- reaction SiH2I2* → SiH2I* + I* on Si-terminated PtSi(011) (axes b < a < c) precovered with 4.4 PF3 per nm², 1.58 nm² cell: rev-vdW-DF2 (remark: this method missed its lab check on clean surfaces' barriers; the layer has a lower arrangement that the search missed; the surface itself rearranges; the layer rearranges into a higher form than its reference, and a lower one may exist; the search may have missed a lower arrangement of the layer; it binds differently on the clean surface) change in apparent activation energy relative to the clean surface, both measured from the gas phase 0.61 eV